{"formula": "pyrrole adsorbed on bare Si(100), with buckled dimers (p(2×2))", "case": "coverage 0.85 × 10¹⁴ cm⁻², molecular state", "xc": "r2SCAN+rVV10", "shortest bond from adsorbate C to surface Si [Å]": 1.97, "largest change in C-C bond length on adsorption [Å]": 0.191, "largest change in C-N bond length on adsorption [Å]": 0.103, "largest change in C-H bond length on adsorption [Å]": 0.015}
{"formula": "AlN(0001), with OH on three in four of the top Al atoms and H2O on the rest", "case": "band of the Al-O stretch of OH bonded to Al (mixed with the motion of the slab's own bonds; 8 modes per cell), 1.0 nm² cell", "xc": "rev-vdW-DF2", "remark": "the slab has an unscreened polarization field", "mean length of the stretching bonds [Å]": 1.778}
{"formula": "hydroxylated monoclinic HfO2(001) with 7.6 μ-OH per nm², after adsorbing 7.6 HCl/nm²", "case": "1.05 nm² surface cell", "xc": "r2SCAN+rVV10", "number of broken back bonds in the cell": 0.0}
{"formula": "SiHI2 adsorbate on IrSi(011) with Si termination, indexed with axes b < a < c", "xc": "optB88-vdW//rev-vdW-DF2", "remark": "the same calculation in rev-vdW-DF2 missed its lab check; some starts fell apart, so it may be short-lived", "formation energy (against HI(g), SiH4(g) and H2(g)) [eV]": -3.38}
{"formula": "dissociation of SiHOC(CH3)(CHC(CH3)(O))* into acac* and SiH* on Si-terminated PtSi(011) (b < a < c setting)", "case": "acac: acetylacetonate", "xc": "r2SCAN+rVV10//rev-vdW-DF2", "remark": "not checked against measurements", "reaction energy (each species adsorbed separately) [eV]": 0.75}
{"formula": "TiN(001)/m-ZrO2(010)/TiN(001) (+5.5 O/nm²)", "case": "Zr atom (bonded to 8 O at 2.07 to 2.50 Å; 4.0 Å from the defect's centre; 3.1 Å into the monoclinic ZrO2(010) from the electrode's outer plane) at C on O's site (0.8 Å outside the electrode's outer plane) in a stack", "xc": "PBEsol ΔSCF on r2SCAN geometries", "remark": "atoms' shifts narrowly missed their lab check; one small model of the interface; includes a wider rearrangement of the stack; atoms move off their sites; without the defect, a final state screened by an electron from the metal, up to 1 eV under the poorly screened one; a final state screened by an electron from the metal, up to 1 eV under the poorly screened one", "core-level Zr 3d binding-energy shift (relative to the same atom without the defect) [eV]": 0.15, "initial-state part of the Zr 3d shift (relative to the same atom without the defect) [eV]": 0.20, "final-state (screening) part of the Zr 3d shift (relative to the same atom without the defect) [eV]": -0.05}
{"formula": "silicon carbide (SiC)", "sg": "P63mc", "case": "(3,3) stacking fault on (0001), 4H polytype, Zhdanov notation read towards the Si face", "xc": "HSE06 on r2SCAN geometries", "step in an electron's potential energy across the fault (going towards the cation face) [eV]": -0.128}
{"formula": "glassy Zn2SiO4", "case": "reaction Si-O + H2O → Si-OH + H-O of one molecule with one Si-O bond, local environment of one typical 1.65 Å bond: 4 O around the attacked Si, 1 Si and 2 Zn around the leaving O, whose remaining bonds make 117° and 134° with that bond", "xc": "rev-vdW-DF2 on r2SCAN+rVV10 geometries", "remark": "barely checked against measurements; a learned potential made the glass; other bonds change too; probably about 0.2 eV too low, to judge by coupled cluster on molecules; the search is unsure in glasses with a metal; the highest of 2 saddles", "transition-state energy (relative to the free gas and the empty glass) [eV]": 1.53}
{"formula": "tantalum nitride (TaN)", "sg": "P-6m2", "case": "structure type WC, constant isotropic pressure p = 8 GPa", "xc": "r2SCAN meta-GGA", "lattice constant a [Å]": 2.914, "lattice constant c [Å]": 2.867}
{"formula": "bare (110)-oriented molybdenum surface", "case": "surface Mo atom (bonded to H and 10 Mo, and to C and Hf of the adsorbate; 0.1 Å above the adsorbate-free surface's top heavy atom; one of 2 alike) beside reacted HfCp2Me2 (split into C11H13Hf (on Mo) and CH3 (on Mo)), surface coverage 0.89 nm⁻²", "xc": "RPBE ΔSCF on r2SCAN+rVV10 geometries", "remark": "its lab check passed, but had no case like this; other products may be lower", "core-level Mo 3d5/2 binding energy (from the Fermi level, calibrated to one measured line) [eV]": 227.71, "core-level Mo 3d5/2 binding-energy shift (relative to the substrate's own line) [eV]": -0.19}
{"formula": "(Ga, F) co-substituted perovskite SrTiO3 (1 Ga on Ti sites and 1 F on O sites per 8 formula units)", "case": "lowest-energy configuration found, zero stress, space group Pm", "xc": "DFT-LDA", "remark": "not checked against measurements", "calculated band gap [eV]": 1.91}
{"formula": "solid Zr(C7H7)2Cl2 (C7H7 has SMILES C=Cc1cc[cH-]c1)", "case": "C2/c molecular crystal with 2 formula units in the primitive unit cell", "xc": "rev-vdW-DF2", "remark": "this method missed its lab check on differences between like compounds; probably too high, as the crystal has no thermal expansion or disorder", "sublimation entropy at 298 K and 1 bar [J/(mol K)]": 230}
{"formula": "gas-phase reaction Zn(acac)2(NMe3) → Zn(acac)2 + NMe3", "case": "acac: acetylacetonato", "xc": "ωB97M-V//PBE0-D3(BJ)", "remark": "not checked against measurements", "bond dissociation enthalpy at 298 K [kJ/mol]": 52.8, "Gibbs energy of reaction at 298 K and 1 bar [kJ/mol]": 9, "Gibbs energy of reaction at 500 K and 1 bar [kJ/mol]": -22, "Gibbs energy of reaction at 700 K and 1 bar [kJ/mol]": -53}
{"formula": "cobalt disilicide (CoSi2)", "sg": "Fm-3m", "case": "freestanding 1.84-nm-thick (111)-oriented thin film, 18-atomic-layer slab, Si-terminated on both sides, unrelaxed spacing of 0.77 Å to the subsurface Co layer, ordered O adlayer of 8.2 atoms/nm² on the top surface", "xc": "RPBE on rescaled r2SCAN geometries", "remark": "this method missed its lab check on elements' work functions", "work function (mean of the top and bottom faces) [eV]": 5.91}
{"formula": "α-alumina", "case": "O(i) defect, charge +1, spin 1/2, about C1 symmetry, nucleus: O with 4 Al at 1.87 to 2.03 Å, 3.47 Å from the atom with the most spin", "xc": "DD-PBE0 on HSE06 geometries", "isotropic ¹⁷O hyperfine coupling a [MHz]": -6.29, "axial ¹⁷O hyperfine coupling b (A∥ = a + 2b) [MHz]": -3.33, "quadrupole coupling eQVzz/h of ¹⁷O [MHz]": 2.28, "net spin on the atom (in its Voronoi cell) [electrons]": 0.017}
{"formula": "gas-phase electron-impact dissociative ionization e + SnHI3 → SnI3⁺ + H + 2e", "xc": "B2GP-PLYP-D3(BJ)//ωB97X-D3(BJ)", "remark": "not checked against measurements", "thermochemical threshold energy at 0 K [eV]": 10.18}